Calculated properties

Formula  Space group  Case  Functional  Remark  Result
single Sn adatom at a triangular-microfacet step edge (B step) on the (111) face of Rh  -  -  transition-state theory on RPBE with PBEsol's prefactor  the same calculation in r2SCAN+rVV10 missed its lab check on barriers  rate per path of descending the step by a hop (25 °C) 8000 s⁻¹; rate per path of descending the step by a hop (100 °C) 350000 s⁻¹; rate per path of descending the step by a hop (250 °C) 2.7e+07 s⁻¹; rate per path of descending the step by a hop (400 °C) 2.9e+08 s⁻¹
PbZrO3  Pbam  Ru on Zr's site  r²SCAN with HSE06 band edges  -  zero phonon line (electron capture at charge +1) 2.12 eV; relaxation energy (electron capture at charge +1) 0.74 eV; mean phonon energy (electron capture at charge +1) 71 meV; lower bound on the Huang Rhys factor (electron capture at charge +1) 10.5; classical barrier to nonradiative capture (electron capture at charge +1) 0.65 eV; emission width at 300 K (electron capture at charge +1) 0.57 eV
SnF4 (bulk)  I4/mmm  etch reaction SnF4(s) + Htfac(g) → SnF3(tfac)(g) + HF(g) (tfac = trifluoroacetylacetonate)  r²SCAN+rVV10  -  overall reaction energy per atom removed 1.80 eV
Ge(111), with one H on each top Ge atom  -  Hf atom (in C6H18HfN3; bonded to 3 N, and to Ge of the surface) of the adsorbed product of the step Ge-H* + Hf(NMe2)4 → Ge-Hf(NMe2)3* + HNMe2, coverage 0.80 per nm²  r²SCAN ΔSCF on r²SCAN+rVV10 geometries  not checked against measurements; the product may have lower forms; less sure for a transition metal in a compound  initial-state part of the Hf 4f7/2 shift (relative to Hf bonded to 4 N in gaseous Hf(NMe2)4) 1.48 eV
Ti  No. 194  silicon on the titanium sublattice at the γus configuration for (10-10) slip by 1/3[-12-10]  DFT-r2SCAN  this method probably overstates the magnetism  distance from Si to its nearest atom (on the site nearest the fault plane) 2.716 Å; distance from Si to its nearest atom (far from the fault) 2.784 Å
V_N carrying 2 extra H atoms near the Al2O3/GaN(0001) heterointerface  -  1.5 Å from the Al2O3/Ga-face GaN(0001) interface (interface 1), on the GaN side  DFT-r2SCAN  one site in one model; the defect moves or rebonds away from this site; includes a wider rearrangement of the stack; the passivant doesn't stay bonded at the defect; its depth differs with its charge; not checked against measurements  binding energy (positive if bound) relative to 2 free H atoms (charge +3 before and after) 3.90 eV; binding energy (positive if bound) relative to 2 free H atoms (Fermi level at the VBM of GaN) 5.42 eV; binding energy (positive if bound) relative to 2 free H atoms (Fermi level at mid-gap of GaN) 3.73 eV
β-Si3N4(0001) covered with NH2 (6.0 nm⁻²) and NH (6.0 nm⁻²)  -  band of the rock of NH2 bonded to Hf and Si (mixed with the twist of NH2 bonded to Hf and Si; one mode per cell) at the reacting site after the step N-H* + HfCl4 → N-HfCl3* + HCl, supercell cross-section 1.5 nm²  rev-vdW-DF2  not checked against measurements; the product may have lower forms  infrared intensity (per cell, field normal to the surface) 0.1 km/mol
a-In–Ga–Zn–O with cation ratio In:Ga:Zn = 3:2:1  -  O atom (neighbours Ga at 1.83 Å (which has 4 O), Zn at 1.94 Å (4 O), In at 2.35 Å (6 O), In at 2.50 Å (6 O); 2.53 Å from the defect) at an O vacancy (charge +2; the missing O was bonded to 2 In and 1 Ga; nearest metals Ga at 2.3 Å, In at 2.5 Å, In at 2.6 Å, Zn at 2.9 Å and In at 3.1 Å)  r²SCAN ΔSCF  not checked against measurements; a learned potential made the glass; without the cell's charged background, about 0.2 eV higher per unit of positive charge  core-level O 1s binding-energy shift (relative to its element's mean in the defect-free film) 0.36 eV
CH3CH2O on the dmpd-covered Ru(0001) surface (1.3 dmpd nm⁻²)  -  1.59 nm² cell, dmpd: 2,4-dimethylpentadienyl  rev-vdW-DF2  this method missed its lab check on clean surfaces  formation energy (against CH4(g), H2O(g) and H2(g)) 0.88 eV
alpha-quartz SiO2  P3221  C on Si's site next to F on O's site, net spin 0 μB at charge +1 and 1 μB at charge 0, in a metastable form at charge 0  DFT-r2SCAN  such energies were too low in their lab check  vertical emission energy if radiative (electron capture at charge +1) 0.44 eV; vertical photoionization energy (electron release from charge 0) 4.85 eV; vertical emission energy if radiative (hole capture at charge 0) 1.75 eV; vertical photoionization energy (hole release from charge +1) 6.17 eV
a-TiO2  -  reaction Ti-O + CH3OH → Ti-OCH3 + H-O of one molecule with one Ti-O bond, at one Ti–O–Ti linkage of 155°, 1.93 Å breaking bond selected for a low-energy final state, target Ti bonded to 5 O, leaving O to 2 Ti  PBE0-D3(BJ) on r²SCAN+rVV10 geometries  barely checked against measurements; a learned potential made the glass; other bonds change too; probably about 0.2 eV too low, to judge by coupled cluster on molecules; the search is unsure in glasses with a metal; the attacked bond doesn't fully break  activation barrier (from the molecule's lowest state beside the bond) 1.36 eV
bare Pd(111) surface  -  Mo atom (in Cl4Mo; bonded to 4 Cl, and to 4 Pd of the surface) of the adsorbed product of the step MoCl5 → MoCl4* + Cl*, adsorbate coverage of 0.95 per nm²  RPBE ΔSCF on r²SCAN+rVV10 geometries  not checked against measurements; may be in another magnetic state; the product may have lower forms; less sure for a transition metal in a compound  core-level Mo 3d5/2 binding-energy shift (relative to Mo bonded to 6 C in gaseous hexacarbonylmolybdenum, after adding the adsorbate-free surface's work function) -1.09 eV